Simulation summary

1. ordered In$_{0.2}$Ga$_{0.4}$Al$_{0.4}$Sb (space group I$\bar{4}$m2): r2SCAN meta-GGA lowest optical phonon at the zone centre (negative if imaginary) 40.73 cm⁻¹, mean lattice thermal conductivity at 300 K 16.34 W/(m K), lattice thermal conductivity across the c axis at 300 K 19.26 W/(m K), mean lattice thermal conductivity at 300 K with a single isotope of each element 16.58 W/(m K)
2. ordered CdSe$_{0.5}$S$_{0.5}$ (space group C2/m): rVV10 (remark: doubtful: it includes the strain energy of another functional's geometry) formation energy -0.5 eV/atom
3. GeF4 (space group I-43m): WC calculated smallest direct gap 6.139 eV
4. Sn$_2$Li$_2$Se$_3$ (space group C2/m): optB88-vdW volume 25 Å³/atom